Calculated properties

We ran GGA-PBE on Pt in Fm-3m (remark: doubtful) and found that its density of states within about 0.4 eV of the Fermi level is 1.565 states/eV per atom.
When a Nb substitutional on Zr (site 1 of 2) in TiZr2HfSi4 in Pm, #6 (12.5% Nb-doped) is calculated with r²SCAN, the density of states within about 0.4 eV of the Fermi level is 0.316 states/eV per atom.
We ran r²SCAN on pyrite-type NiAs2 in Pa-3, #205 and found that its density of states within about 0.4 eV of the Fermi level is 0.256 states/eV per atom.
When a C substitutional on As in WC-type TaAs (+1.5% equibiaxial strain parallel to (0001), C doping level 25%) is calculated with r²SCAN, the density of states within about 0.4 eV of the Fermi level is 0.419 states/eV per atom.
We ran TPSS on AlRuTi2 in P4/mmm, #123 (remark: doubtful: the average over energy may be far from the value at the Fermi level itself, and can even change the other way) and found that its density of states within about 0.4 eV of the Fermi level is 0.788 states/eV per atom.
When TiNb7N8 in Pmm2 is calculated with GGA-PBEsol, the density of states within about 0.4 eV of the Fermi level is 0.275 states/eV per atom.
When Sn3Mn6MgGe3 in P-6m2, #187 is calculated with r2SCAN+rVV10, the density of states within about 0.4 eV of the Fermi level is 0.487 states/eV per atom, the spin polarisation near the Fermi level is -0.26 % and the largest spin moment on one atom is 2.849 μB.
When a Ta substitutional on vanadium in VZr3N4 in P4/mmm, #123 (1 of 4 replaced) is calculated with GGA-PBE, the density of states within about 0.4 eV of the Fermi level is 0.341 states/eV per atom, the spin polarisation near the Fermi level is -2.51 % and the largest spin moment on one atom is 1.886 μB.